Computed values

Compound & Space group & Method & Result \\
\hline
As$_3$Cs$_2$P$_4$Tl & Pnma & r2SCAN+rVV10 & maximum acousto-optic figure of merit M$_2$ for longitudinal waves 695.57 10⁻¹⁵ s³/kg; highest value of the Brillouin figure n⁷p²/(ρv) 5447.1 10⁻⁹ m² s/kg; dn_avg/dP 119.51 10⁻³ per GPa; maximum stress-optic coefficient 144.8 per TPa \\
ordered Cs$_2$Te$_{1.5}$S$_{1.5}$ & P2$_1$/m & r2SCAN+rVV10 & maximum acousto-optic figure of merit M$_2$ for longitudinal waves 3520.47 10⁻¹⁵ s³/kg; highest value of the Brillouin figure n⁷p²/(ρv) 4801.9 10⁻⁹ m² s/kg; dn_avg/dP 147.94 10⁻³ per GPa; maximum stress-optic coefficient 408.3 per TPa \\
ordered Hf$_{0.5}$Zr$_{0.5}$Cl$_4$ & P2 & r2SCAN+rVV10 & maximum acousto-optic figure of merit M$_2$ for longitudinal waves 98.67 10⁻¹⁵ s³/kg; highest value of the Brillouin figure n⁷p²/(ρv) 770 10⁻⁹ m² s/kg; dn_avg/dP 68.55 10⁻³ per GPa; maximum stress-optic coefficient 28.58 per TPa \\
Cd7ZnTe8 & F-43m & r2SCAN+rVV10 & maximum acousto-optic figure of merit M$_2$ for longitudinal waves 22.60 10⁻¹⁵ s³/kg; highest value of the Brillouin figure n⁷p²/(ρv) 12.9 10⁻⁹ m² s/kg; dn_avg/dP -7.80 10⁻³ per GPa; maximum stress-optic coefficient 49.58 per TPa \\
CuRbS$_3$Te & Pbca & r2SCAN+rVV10 & maximum acousto-optic figure of merit M$_2$ for longitudinal waves 249.16 10⁻¹⁵ s³/kg; highest value of the Brillouin figure n⁷p²/(ρv) 5467.9 10⁻⁹ m² s/kg; dn_avg/dP 69.94 10⁻³ per GPa; maximum stress-optic coefficient 33.1 per TPa \\
wurtzite MgTe & - & r2SCAN+rVV10 & maximum acousto-optic figure of merit M$_2$ for longitudinal waves 1.70 10⁻¹⁵ s³/kg; highest value of the Brillouin figure n⁷p²/(ρv) 56.6 10⁻⁹ m² s/kg; dn_avg/dP 3.81 10⁻³ per GPa; maximum stress-optic coefficient 16.17 per TPa \\
GeKNbO$_5$ & Pnma & r2SCAN+rVV10 & maximum acousto-optic figure of merit M$_2$ for longitudinal waves 3.00 10⁻¹⁵ s³/kg; highest value of the Brillouin figure n⁷p²/(ρv) 113 10⁻⁹ m² s/kg; dn_avg/dP 5.37 10⁻³ per GPa; maximum stress-optic coefficient 4.87 per TPa \\
Hg(IO3)2 & P21/c & r2SCAN+rVV10 & maximum acousto-optic figure of merit M$_2$ for longitudinal waves 62.00 10⁻¹⁵ s³/kg; highest value of the Brillouin figure n⁷p²/(ρv) 434.3 10⁻⁹ m² s/kg; dn_avg/dP 18.32 10⁻³ per GPa; maximum stress-optic coefficient 68.84 per TPa \\
HoO$_4$Rb$_5$ & Pmmn & r2SCAN+rVV10 & maximum acousto-optic figure of merit M$_2$ for longitudinal waves 3.70 10⁻¹⁵ s³/kg; highest value of the Brillouin figure n⁷p²/(ρv) 54.2 10⁻⁹ m² s/kg; dn_avg/dP 7.49 10⁻³ per GPa \\
ordered RbBr$_{0.5}$Cl$_{2.5}$ & R-3m & r2SCAN+rVV10 & maximum acousto-optic figure of merit M$_2$ for longitudinal waves 68.53 10⁻¹⁵ s³/kg; highest value of the Brillouin figure n⁷p²/(ρv) 1039.8 10⁻⁹ m² s/kg; dn_avg/dP 41.25 10⁻³ per GPa; maximum stress-optic coefficient 51.3 per TPa \\
Bi$_3$Cl$_{16}$Li$_3$PbZn & P2 & r2SCAN+rVV10 & maximum acousto-optic figure of merit M$_2$ for longitudinal waves 32.54 10⁻¹⁵ s³/kg; highest value of the Brillouin figure n⁷p²/(ρv) 516.8 10⁻⁹ m² s/kg; dn_avg/dP 25.63 10⁻³ per GPa; maximum stress-optic coefficient 35 per TPa \\
AcKTe$_2$ & P6$_3$/mmc & r2SCAN+rVV10 & maximum acousto-optic figure of merit M$_2$ for longitudinal waves 51.33 10⁻¹⁵ s³/kg; highest value of the Brillouin figure n⁷p²/(ρv) 686 10⁻⁹ m² s/kg; dn_avg/dP 30.50 10⁻³ per GPa; maximum stress-optic coefficient 10.36 per TPa \\